DFT results

r2SCAN molecular dynamics predicts that one impact of a neutral 50 eV Ar atom on H-passivated Si(111) (one H per top Si) after 7.8 per nm² of H-to-Cl exchange (0° incidence, line of flight 1.72 Å from Cl located 2.1 Å above the top and 1.72 Å from Si located at the top, surface temperature 0 K) (remark: one trajectory, not a mean) has a closest approach d$_{min}$ of the incident particle to any Cl atom of 1.92 Å, a closest approach d$_{min}$ of the incident particle to any Si atom of 1.49 Å, a maximum Si recoil energy in the slab of 14.45 eV and a maximum Cl recoil energy in the slab of 4.52 eV.